DFT results

tetragonal Zn2SnO4 (space group P4122), barium replacing tin (Ba_Sn) by DD-RSH-CAM => shortest Ba–O bond length, q = +4 2.52 angstrom, off-center displacement of Ba (charge state +4) 1.68 angstrom, shortest Ba–O bond length, q = +3 2.49 angstrom, off-center displacement of Ba (charge state +3) 1.09 angstrom, shortest Ba–O bond length, q = +2 2.50 angstrom, off-center displacement of Ba (charge state +2) 1.64 angstrom